First-principles data

| Compound | Symmetry | Case | Theory | Remark | Formation energy per atom [eV/atom] |
|---|---|---|---|---|---|
| tetragonal TaNbWAl | P4/mmm, #123 | periodic 4/4 multilayer | MS-B86bl | doubtful: it includes the strain energy of another functional's geometry | -0.11 |